a shorted capacitor of polar (Pca21) Hf0.5Zr0.5O2 (001) between Mo(110) electrodes, 8 cation planes thick, ordered alloy, bcc Mo strained to fit the film, abrupt single-domain model, polarization counted from cubic fluorite, with 1/2 H added for each outermost cation at its top interface, polarized toward the top interface, at the interface that the polarization points toward; r²SCAN+rVV10 (remark: not checked against measurements); areal density of H(film)–Mo(electrode) contacts: 6.3 per nm²; closest H(film)···Mo(electrode) contact: 1.78 Å; average H(film)–Mo(electrode) contact distance: 1.90 Å; areal density of O(film)–Mo(electrode) contacts: 8.8 per nm²; closest O(film)···Mo(electrode) contact: 2.06 Å; average O(film)–Mo(electrode) contact distance: 2.14 Å